Computed values

SrSc2Pt3 (space group #123)
functional: r²SCAN
electron occupation of the 3d subshell per scandium atom: 1.8
mean energy of the filled scandium 3d states measured from the Fermi level: -3.05 eV
electron occupation of the 5d subshell per platinum atom: 9.1
mean energy of the filled platinum 5d states measured from the Fermi level: -3.42 eV

La5Fe2B6 (space group R-3m)
functional: r²SCAN
Fermi-level DOS projected onto La 5d orbitals (per eV per La atom): 0.54
Fermi-level DOS projected onto La 4f orbitals (per eV per La atom): 0.081
Fermi-level DOS projected onto Fe 3d orbitals (per eV per Fe atom): 0.64
Fermi-level DOS projected onto B 2p orbitals (per eV per B atom): 0.076

Tl2SiSeS2 (space group #2)
functional: r2SCAN+rVV10
average atomic basin volume of thallium from Bader analysis: 30.4 Å^3
average atomic basin volume of silicon from Bader analysis: 6.4 Å^3
average atomic basin volume of selenium from Bader analysis: 34.1 Å^3
average atomic basin volume of sulfur from Bader analysis: 29.4 Å^3

La4PTe2Se (space group #10)
functional: r2SCAN+rVV10
elastic stiffness constant C44: 55.2 GPa
elastic stiffness constant C55: 54.4 GPa
elastic stiffness constant C66: 39.1 GPa
elastic stiffness constant C15: -24.1 GPa
elastic stiffness constant C25: 24.4 GPa
elastic stiffness constant C35: -0.2 GPa

RbAsO2 (space group Pbcm)
functional: r²SCAN
zz component of the Rb electric-field-gradient tensor in its principal axis system: 3.25 ×10²¹ V/m²
(Vxx − Vyy)/Vzz at the Rb site: 0.22
size of the Rb NMR quadrupolar coupling CQ: 10.5 MHz
highest zero-field quadrupole resonance frequency of the Rb nuclei: 5.29 MHz
zz component of the As electric-field-gradient tensor in its principal axis system: -32.0 ×10²¹ V/m²
(Vxx − Vyy)/Vzz at the As site: 0.27

Rb2VCl6 (space group #71)
functional: r2SCAN+U+rVV10
Curie temperature: 1.9 K
mean-field estimate of the ordering temperature: 2.6 K
θCW: 2.6 K
magnon bandwidth W: 3.3 meV
spin-wave stiffness coefficient: 8.7 meV Å²
exchange stiffness coefficient: 0.02 pJ/m

ScZrRuCu (space group #99)
functional: r²SCAN
electron occupation of the 3d subshell per scandium atom: 1.8
mean energy of the filled scandium 3d states measured from the Fermi level: -2.07 eV
electron occupation of the 4d subshell per zirconium atom: 3.0
mean energy of the filled zirconium 4d states measured from the Fermi level: -2.58 eV
electron occupation of the 4d subshell per ruthenium atom: 7.5
mean energy of the filled ruthenium 4d states measured from the Fermi level: -2.51 eV

Sr3CoMn2O9 (space group #12)
functional: r2SCAN+U
unscreened Drude plasma frequency ħω_p: 1.75 eV
unscreened plasma energy (minimum over polarisation directions): 1.63 eV
ħω of the lowest plasmon: 0.81 eV
energy width of the transparent range above the plasmon: 0.36 eV
fraction of incident sunlight absorbed by an opaque specimen: 71 %
daylight transmittance of a 10 nm film: 41 %

Fe3As (space group #221)
functional: r²SCAN
volume per atom: 12.8 Å³ per atom

K2LiRhCl6 (space group P-3m1)
functional: r2SCAN+rVV10
electron effective mass m*: 1.50 m0

ScPtZn2 (space group #225)
functional: r²SCAN
unscreened Drude plasma frequency ħω_p: 5.35 eV
ħω of the lowest plasmon: 15.06 eV
fraction of incident sunlight absorbed by an opaque specimen: 46 %
daylight transmittance of a 10 nm film: 27 %
absorptive part ε2 of the interband dielectric function averaged from 800 to 2500 nm: 10

SrMnN2 (space group #14)
functional: r²SCAN
spacing between the uppermost valence band and the next one of like spin: 0.00 eV